First-principles data

| crystal | symmetry | functional | result | measured |
|---|---|---|---|---|
| magnesium molybdenum nitride (Mg$_3$MoN$_4$) | P$\bar{4}$3m, cubic | DFT-r2SCAN | cell volume per atom 12.8 Å³ per atom | - |
| SF$_4$(0 1 1) surface | Fdd2, orthorhombic | r2SCAN+rVV10 | surface energy 0.10 J/m^2 | - |
| aluminum germanide (AlGe) | P$\bar{1}$, triclinic | DFT-r2SCAN | modulus of rigidity 43 GPa; Young's modulus of elasticity 106 GPa | - |
| magnesium mercury cadmium selenide (MgHg$_2$CdSe$_4$) | I$\bar{4}$2m, tetragonal | strained cells' stresses (r2SCAN+rVV10) | input longitudinal modulus for the AMSET calculation 71 GPa | - |
| nickel silicide (Ni$_2$Si) | Pnma, orthorhombic | r2SCAN, from the Fermi surface | average plasma frequency 4.38 eV | plasma energy 2.4 eV (optical) |
| beryllium palladium telluride (Be$_3$PdTe$_4$) | P4$_2$/mmc, tetragonal | DFT-HSE06 | calculated minimum direct energy gap 2.02 eV | - |
| GaSiAsSe | P$\bar{6}$m2, hexagonal | DD-r2SCANH with spin-orbit coupling | bandgap difference (lowest direct − fundamental, DD-r2SCANH) 0.75 eV | - |
| magnesium gold oxide (MgAu$_2$O$_4$) | P2$_1$/c, monoclinic | Meep, on r2SCAN with the gap of HSE06 | wire-grid extinction ratio (ER) at λ = 193 nm 21.8 dB; TM transmittance of the wire-grid polarizer at 193 nm 28 % | - |
| Na$_5$Ge$_2$Se$_5$ | P$\bar{1}$, triclinic | r2SCAN+rVV10 | B$_0$ 28 GPa | - |
| gallium tantalum nitride (GaTaN$_2$) | P6$_3$/mmc, hexagonal | DFT-HSE06 | calculated bandgap 0.99 eV | - |
| KCaHF$_2$ | Pnma, orthorhombic | DFT-HSE06 | wavenumber of the most intense Raman band calculated with HSE06 671 cm^-1; dS/dΩ of the strongest Raman line with ω > 50 cm⁻¹ (HSE06) 3.6 10⁻⁹ per cm and steradian; total Raman scattering efficiency above 50 cm⁻¹ (HSE06, LO modes excluded) 13.1 10⁻⁹ per cm and steradian; area of the most intense Raman band as a percentage of the total spectral area (HSE06) 28 %; highest Γ-point phonon frequency without LO–TO splitting (HSE06) 1219 cm^-1 | - |
| BeZnGe$_2$As$_4$ | I$\bar{4}$2m, tetragonal | DFT-r2SCAN | B$_0$ 74 GPa | - |
| barium bismuth oxide (Ba$_3$Bi$_4$O$_{12}$) | Im$\bar{3}$, cubic | anisotropic Eliashberg theory in PBEsol | T$_c$ (aniso. Eliashberg) 1.9 K | - |
| Cs$_2$NaAs$_3$O$_9$ | R3, rhombohedral | DFT-r2SCAN | calculated bandgap 4.08 eV | - |
| mercury cadmium sulfide (Hg$_3$CdS$_4$) | I$\bar{4}$2m, tetragonal | r2SCAN+rVV10 | enthalpy of formation -0.34 eV per atom | - |
| tungsten oxide (WO$_2$) | P6$_3$/mmc, hexagonal | r2SCAN+U | D$_{calc}$ 9.95 g/cm³; energy above the lowest-energy combination of other phases 163 meV atom⁻¹ | WO2 (monoclinic, P21/c): density 10.82 g/cm³ (X-ray density) |